Computed values

HSE12s gives NbPtSi2 (P4/nmm) (on the lattice of NbNiSi2) a calculated band-gap energy of 0.00 eV. TASK gives SnPbGe2Si8 (P1) ((010) plane strained biaxially by -1.2%) a calculated band-gap energy of 0.58 eV. LDA predicts that Cd3S2Se (C2) has a calculated band-gap energy of 0.33 eV. r2SCAN+rVV10 gives CdPd2Cu (Fm-3m) a calculated band-gap energy of 0.00 eV. HSE06 gives wurtzite GaN (-2.4% [1-100] uniaxial strain) a calculated band-gap energy of 3.14 eV. Experiment gives unstrained GaN (2H, P63mc) a band gap of 3.39 eV (direct). r2SCAN50 gives In4AlAs4Sb (R3m) a calculated band-gap energy of 1.94 eV. HISS predicts that Zn3Sn3SbP5 (Cm) has a calculated band-gap energy of 0.00 eV. N12 predicts that LaAgSb (P63/mmc) has a calculated band-gap energy of 0.00 eV. PBEsol predicts that Ge3Si2C (P3m1) ((11-20) plane strained biaxially by +2.4%) has a calculated band-gap energy of 0.00 eV. HSE06 predicts that Ca2Au2Ag2Si3Ge (C2) has a calculated band-gap energy of 0.00 eV. HSE06 predicts that K2AcLaSe4 (potassium actinium lanthanum selenide) (P2/m) (constrained to the K2AcLaS4 lattice) has a calculated band-gap energy of 2.94 eV. mBJ gives HgMgSe2 (mercury magnesium selenide) (Cm) (under an applied pressure of 4 GPa) a calculated band-gap energy of 1.74 eV.